According to DFT-r2SCAN, Sc3Ni6Si2 (Im-3m) has a net magnetic moment of 0.00 μB/atom.

At the DFT-PBEsol level, HfVSi (Pnma, no. 62) shows a net magnetic moment of 0.00 μB/atom.

According to DFT-r2SCAN, Ti5Si3O (P63/mcm) has a net magnetic moment of 0.00 μB/atom.

According to DFT-r2SCAN, Mg3Pt4Au2Ga2Bi (I4/mmm, no. 139) has a net magnetic moment of 0.00 μB/atom.

According to DFT (LDA), Hf4HgCd2TlN2 (C2/m, no. 12) has a net magnetic moment of 0.00 μB/atom.

At the r2SCAN+rVV10 level, LaCO (C2/m, no. 12) shows a net magnetic moment of 0.00 μB/atom.

At the DFT-r2SCAN level, TiZnAl2 (P4/mmm, no. 123) shows a net magnetic moment of 0.00 μB/atom.

According to DFT-HSE06, Ti16Ge8O47Te (P1, no. 1) has a net magnetic moment of 0.00 μB/atom.

According to DFT-r2SCAN, neodymium indate (R3c, no. 161) (remark: 4f moments left out) has a net magnetic moment of 0.00 μB/atom.

According to DFT-r2SCAN, NiPt4 (R-3m, no. 166) (remark: the magnetic order is undecided) has a net magnetic moment of 0.00 μB/atom.

At the DFT-r2SCAN level, Zr4C3Bi (P63/mmc, no. 194) shows a net magnetic moment of 0.00 μB/atom.

At the r2SCAN+rVV10 level, Ag2SiSe3 (Cmc21) shows a net magnetic moment of 0.00 μB/atom.

At the DFT-r2SCAN level, Cu2Sb-type MnAlGe (P4/nmm) shows a net magnetic moment of 0.80 μB/atom. Experimentally, it has a saturation moment per atom of 0.567 μB (Cu2Sb type).

At the DFT-r2SCAN level, Sr3O2F2 (R-3m, no. 166) shows a net magnetic moment of 0.00 μB/atom.

According to DFT-r2SCAN, Pt3Cu2Au3B (P-62m, no. 189) has a net magnetic moment of 0.00 μB/atom.

According to HSEsol, MgAl6Si4C9 (P21/c, no. 14) has a net magnetic moment of 0.00 μB/atom.